* coherent, periodic multilayer of rock-salt-type MgO and BeO with layers parallel to (001), period: 2 + 2 cation planes, stress: zero, space group: P4/nmm: r2SCAN+rVV10 (remark: not checked against measurements; the rock-salt cell is probably only metastable; the structure is a saddle, not a minimum) effective CN of Be atoms 4.2, maximum atomic displacement of Be relative to its ideal position 0.13 Å, maximum atomic displacement of O relative to its ideal position 0.15 Å
* rs-MgO (16-f.u. supercell, 1 Mg replaced with Be), (111)-oriented film under +1% biaxial strain, space group Cm: r2SCAN+rVV10 (remark: not checked against measurements) effective CN of Be atoms 3, maximum atomic displacement of Be relative to its ideal position 0.64 Å, maximum atomic displacement of O relative to its ideal position 0.15 Å
* rs-MgO (16-f.u. supercell, 5 Mg replaced with Be), minimum-energy configuration among those examined, symmetry P1, at zero applied stress: r2SCAN+rVV10 (remark: not checked against measurements; the rock-salt cell is probably only metastable) effective CN of Be atoms 3, maximum atomic displacement of Be relative to its ideal position 1.12 Å, maximum atomic displacement of O relative to its ideal position 0.27 Å
* Hf0.5Zr0.5O2 (polar orthorhombic Pca2₁) doped with Be on 3.12% of the cation sublattice and charge-balanced by vacancies on 1.56% of O sites, σ = 0, single SQS configuration, Zr16Hf15BeO63: r2SCAN+rVV10 average effective coordination number of Be 3.0, mean bond length of beryllium atoms 1.565 Å, average effective coordination number of Hf 6.7, mean bond length of hafnium atoms 2.127 Å, average effective coordination number of Zr 6.6, mean bond length of zirconium atoms 2.142 Å